Computed values

At the optB88-vdW//r²SCAN+rVV10 level, the reaction Cl* + SiHCl3 → H* + SiCl4 on Si0.5Ge0.5(100)-(2×1):Cl (1 Cl per dimer atom) (supercell area of 1.22 nm²) (remark: r2SCAN+rVV10 missed its lab check on barriers; one random arrangement of the alloy) shows a barrier height measured from the adsorbed state of 1.68 eV and a ΔETS (vs. separated reactants) of 1.30 eV. According to r2SCAN, an O atom (bonded to 2 Ga and 2 Zn; 3.79 Å from the defect) at an O vacancy holding two H (charge +2; as one H on metal and a hydroxyl; the missing O was bonded to 2 In, 1 Ga and 1 Zn; nearest metals Ga at 1.7 Å, In at 2.2 Å, Zn at 2.6 Å, In at 2.7 Å and Ga at 3.7 Å) in amorphous In-Ga-Zn oxide (In:Ga:Zn = 1:3:2) (remark: not checked against measurements; a learned potential made the glass; without the cell's charged background, about 0.2 eV higher per unit of positive charge; with the core hole its sign may differ) has an O 1s XPS binding energy shift (initial-state approximation) referenced to the mean of all O sites in the defect-free film of 0.32 eV and an initial-state chemical shift of the O 1s XPS binding energy from the same atom's defect-free value of 0.19 eV. At the optB86b-vdW level, a 3-layer stack of α-In2Se3 (fourfold side down) in AbBcA BcCaB CaAbC stacking (stacking notation starts at the bottom, capitals mark anions) (remark: not checked against measurements; rough, as the gap is nearly or fully closed) shows a van der Waals gap between the facing atomic planes of layers 1 and 2 from the bottom of 2.907 Å and a van der Waals gap between the facing atomic planes of layers 2 and 3 from the bottom of 2.904 Å. According to DD-r²SCAN, Zn on Ga's site in InGaZnO4 [P2/m] (with its cations ordered, in its lowest form at each charge) (remark: the supercell may bias an open shell's anisotropy; not checked against measurements) has a linear strain dependence of the formation energy under in-plane biaxial tension on (001), defect charge +1, Fermi level pinned at the valence band edge of -22 meV/% and a dE^f/dε under [100] uniaxial tension, charge state +1, EF = EV of 3 meV/%. According to ωB97M-V/SMD//B3LYP-D4, the first intermediate in the aqueous cleavage of the Si-N bond of Si(NH2)3-NHSiH3 (a cluster model of silicon nitride) by HF with HCl (3 further explicit waters, etchant at 1 mol/L, its parts already together, associative path; at this point: adduct) has a Si–N(leaving group) Wiberg bond index of 0.80, an intrinsic atomic orbital (IAO) charge on the Si center of 1.79 e, a leaving N atom charge (IAO) of -1.18 e and a Wiberg bond index of the newly formed Si–F bond of 0.49. According to r²SCAN+rVV10, single W atom on freestanding pristine monolayer 1H-MoSe2 (in its adsorbed configuration) (remark: this method missed its lab check) has a normal distance to the central plane of the 2D layer of 3.14 Å. According to r²SCAN+rVV10, the 180° domain wall on (31-40) in wurtzite AlN (an IDB* with a kink every 3½ cells, whose step moves those kinks, at -4% biaxial strain across the polar axis) (remark: not checked against measurements) has a γDW of 340.1 mJ/m², a domain-wall motion barrier per unit wall area of 224.8 mJ/m², a field for barrierless sideways motion of the domain wall as a whole at T = 0 K of 38 MV/cm and a polarization change across the domain wall of 310.0 μC/cm². According to PBEsol, N lattice sites left vacant at random in W2N (ditungsten nitride) [I41/amd, No. 141] (9% of N sites, equivalent to 3.1 per 100 total lattice sites) has a density of 17.9 g cm⁻³ and a volumetric strain with respect to the ideal crystal with an equal number of sites (error bar of at least 0.5 percentage points) of -1.0 %. At the CCSD(T)//ωB97X-D3(BJ) level, the gas-phase dissociation CH2tBu → Me2C=CH2 + CH3 (parent molecule: neopentyl radical) (remark: not checked against measurements) shows a bond dissociation energy (BDE) at 0 K of 0.84 eV. At the ωB97M-V//ωB97X-D3(BJ) level, the gas-phase reaction RuO4 + Si(OH)(CH3)(OSiH3)2 → RuO3(OSi(CH3)(OSiH3)2)(OH) (second reactant: a molecular model of a silanol beside a methyl; surface modeled: a low-k organosilicate) (remark: not checked against measurements; a species has a lower, rearranged form) shows an enthalpy of reaction at 298 K of 96.4 kJ/mol, a Gibbs free energy of reaction at 100 °C and 1 bar of 164.7 kJ/mol, a Gibbs free energy of reaction at 200 °C and 1 bar of 183.6 kJ/mol, a Gibbs free energy of reaction at 300 °C and 1 bar of 202.3 kJ/mol and a Gibbs free energy of reaction at 400 °C and 1 bar of 221.0 kJ/mol. At the PBEsol ΔSCF on r²SCAN+rVV10 geometries level, a Si atom (in SiH3; bonded to 3 H, and to O of the surface) of reacted SiH4 (split into SiH3 (on O) and H (on Si)) on dried amorphous SiO2, with strained, exposed Si and 1.4 free OH per nm² (coverage 0.69 per nm²) (remark: its lab check passed, but had no case like this; one small patch, and a learned potential made the glass; the surface is metastable, as it has a lower form; other products may be lower) shows a BE(Si 2p3/2) relative to E_vac of the surface prior to adsorption (single-line experimental calibration) of 107.61 eV and a Si 2p3/2 core-level shift with respect to the substrate line of -0.96 eV. According to r²SCAN ΔSCF, C on N's site next to Ge on Si's site in beta-Si3N4 [P63/m] (charge -1, on the N site with 3 Si at 1.73 to 1.74 Å, atom: C with 2 Si at 1.73 Å and 1 Ge at 1.80 Å, part of the defect) (remark: such values missed their lab check) has a C 1s core-level binding energy shift relative to substitutional C on the Si site in charge state 0 of -8.74 eV, an initial-state component of the C 1s XPS chemical shift, referenced to carbon substituting for silicon in the 0 charge state of -8.40 eV and a core-hole screening contribution to the C 1s binding-energy shift with respect to substitutional C_Si with charge 0 of -0.34 eV. According to B2GP-PLYP-D3(BJ)//ωB97X-D3(BJ), gaseous Y(SH)3 (name: tris(sulfanyl)yttrium) (remark: not checked against measurements) has a vertical IP of 9.54 eV, an adiabatic ionization potential of 8.74 eV, a vertical electron affinity (VEA) of 1.08 eV, an EA_ad of 1.32 eV and a vertical electron detachment energy of the anion of 1.65 eV. According to r²SCAN+rVV10 with HSE06 band edges, boron substituting for germanium (BGe) in alpha-germanium selenide [Pnma, No. 62] (under the most favourable growth conditions for the dopant, Δμ_B = -0.1 eV and Δμ_Ge = 0 eV relative to the elemental phases) (remark: not checked against measurements) has a defect formation energy of the +1 charge state for EF at the valence band edge of 0.95 eV, a defect formation energy of the 0 charge state for EF at the valence band edge of 1.96 eV, a defect formation energy of the -1 charge state for EF at the valence band edge of 2.81 eV and a formation energy with the Fermi level at midgap of 1.63 eV. According to rev-vdW-DF2//r²SCAN+rVV10, the reaction PH3(g) → PH2* + H* (dissociative adsorption) at the two atoms of one dimer (bare Si and bare Si) on clean Si(001)-(2×1) with one C atom in the nearest equivalent top-layer site not bonded to the reaction site (surface supercell of 2.36 nm²) (remark: r2SCAN+rVV10 missed its lab check on barriers) has a ΔE‡ (from the adsorbed state) of 0.66 eV, a relative energy of the transition state (zero = separated reactants) of -0.44 eV and an activation energy of the reverse reaction of 1.72 eV. According to ωB97M-V//ωB97X-D3(BJ), the gas-phase dissociative ionization e⁻ + AlMe(vinyl) → Al(vinyl)⁺ + CH3 + 2 e⁻ (remark: not checked against measurements) has a thermodynamic energy threshold E_thr at 0 K of 9.55 eV. At the r²SCAN ΔSCF on HSE06 geometries level, a Si atom (bonded to 2 O at 1.61 to 1.62 Å and 2 Si at 2.31 to 2.35 Å; bonded to the added O; 0.8 Å into the Si0.75Ge0.25 from the interface) at interstitial O (charge 0; 0.3 Å into the Si0.75Ge0.25 from the interface) in a stack of Si0.75Ge0.25(110)/SiO2 heterostructure with the Si0.75Ge0.25 epitaxially strained to Si (remark: atoms' shifts narrowly missed their lab check; one small model of the interface; the frozen core made Si's shifts 12% too large in test molecules) shows a ΔEB(Si 2p) relative to the same atom in the defect-free system of 0.66 eV. At the scalar-relativistic ωB97M-V level, an isolated system of one neutral barium atom and one neutral iridium atom (lowest electronic state found, relative to the separated-atom limit) (remark: not checked against measurements; lacks spin-orbit coupling, which matters here) shows an interaction energy ΔE_int at 2 Å of -1.555 eV and an interaction energy ΔE_int at 2.2 Å of -2.648 eV. According to PBEsol ΔSCF on HSE06 geometries, an O atom (bonded to 3 Ga at 1.83 to 1.93 Å; 2.2 Å into the β-Ga2O3 from the interface) in a stack of amorphous SiO2 film on a β-Ga2O3(010) substrate (remark: atoms' shifts narrowly missed their lab check; one small model of the interface) has an O 1s XPS chemical shift from the mean line in the interior of the β-Ga2O3 layer of 0.00 eV, an initial-state part of the O 1s shift (relative to the mean line inside the β-Ga2O3) of -0.17 eV and a final-state (screening) part of the O 1s shift (relative to the mean line inside the β-Ga2O3) of 0.17 eV. According to HSE06-D3(BJ)//r²SCAN+rVV10, H2O adsorbed on a full inhibitor layer of butylphosphonic acid (bound by BuPO3H2 + OH* → PC4H10O3* + H2O; 3.3 per nm²) on amorphous HfO2 with 6.7 OH/nm² (supercell area of 1.19 nm²) (remark: r2SCAN+rVV10 missed its lab check on layers' densities and losses; includes a rearrangement of the surface; one patch of a glass that a learned potential made) has a molecular E_ads, negative for exothermic adsorption of -0.76 eV. According to harmonic transition-state theory on rev-vdW-DF2, CH3CHCHCH2(a) → CH2CHCHCH2(a) + H(a) on the Ir(111) facet (remark: this method missed its lab check on barriers) has a base-10 logarithm of the forward reaction rate constant in s⁻¹ at 200 °C of 7.9, a base-10 logarithm of the forward reaction rate constant in s⁻¹ at 300 °C of 8.6, a base-10 logarithm of the forward reaction rate constant in s⁻¹ at 400 °C of 9.2 and a log10 of the reverse rate constant in s⁻¹ at 300 °C, per site at unit coverages of 6.5. At the r2SCAN level, an O atom (of a hydroxyl; neighbours Zn at 2.01 Å (which has 4 O), In at 2.25 Å (5 O), In at 2.27 Å (6 O); H at 0.989 Å; 0.99 Å from the defect) at interstitial H (charge -1; as a hydroxyl; nearest metals Zn at 2.6 Å, In at 2.7 Å, In at 2.8 Å, In at 3.0 Å and Ga at 3.2 Å) in In-Ga-Zn oxide (amorphous, 2:2:1 metal atomic ratio) (remark: such values missed their lab check; a learned potential made the glass; metals trap two of the electrons, and in HSE06 such forms are almost never as stable as charge +1; includes a lasting rearrangement of the glass) shows a ¹⁷O quadrupolar coupling constant C_Q of -4.73 MHz and an EFG asymmetry parameter η of 0.37. According to harmonic transition-state theory on RPBE//rev-vdW-DF2, SiH2(a) → SiH(a) + H(a) on the Ru(0001) facet has a log10 of the reverse rate constant in s⁻¹ at 300 °C, per site at unit coverages of 12.2. At the ωB97X-D3(BJ) level, gaseous CoF(CO)3 (name: tricarbonylfluorocobalt) (remark: a ground state's spin is unsure) shows a Co Hirshfeld charge of 0.14 e, a F Hirshfeld charge of -0.36 e, a Hirshfeld charge on each CO ligand of 0.07 e, a Hirshfeld atomic spin population of cobalt of 1.89, a Hirshfeld atomic spin population of fluorine of 0.13 and a Hirshfeld spin per CO of -0.01.